Calculated properties

Task: estimate the RPBE//rev-vdW-DF2 result for SiH(CH<sub>3</sub>)<sub>3</sub>* → Si(CH<sub>3</sub>)<sub>3</sub>* + H* on Ru(0001) precovered with 5.9 CH<sub>3</sub>/nm² (1.02 nm² cell) (remark: the clean surface's value is doubtful).
Answer: E<sub>TS</sub>(covered) − E<sub>TS</sub>(clean), both relative to the gas phase 0.81 eV